Calculated properties

According to DFT-PBEsol, TaPt$_{2}$Pd (Pmmn) (-0.8% isotropic strain within the (001) plane) has a volume per atom of 15.1 Å³ per atom.
At the PBEsol+DMFT level, In$_{3}$Cu$_{2}$Co$_{2}$Sb$_{3}$ (P3m1) shows a largest long-lived d-shell local moment in the paramagnetic state of 0.190 μ_B, a highest instantaneous on-site magnetic moment of the d electrons of 1.365 μ_B and an effective mass enhancement of 1.237.
At the optB88-vdW level, ordered Hg$_{0.5}$Zn$_{0.5}$O (R$\bar{3}$m) (-2.4% isotropic strain within the (10$\bar{1}$0) plane) (remark: doubtful: a label or description may not fit the structure that was computed) shows a directionally averaged hole effective mass (harmonic mean) of 1.121 m0.
According to PBEsol+SOC, AgTmS$_{2}$ (R$\bar{3}$m) (with the lattice vectors of KTmS$_{2}$) has a DOS within ~0.2 eV of E$_{F}$ of 2.118 states/eV per atom, a maximum site-projected spin moment of 1.415 μ_B and a largest single-atom μ$_{orb}$ (magnitude) of 2.490 μ_B.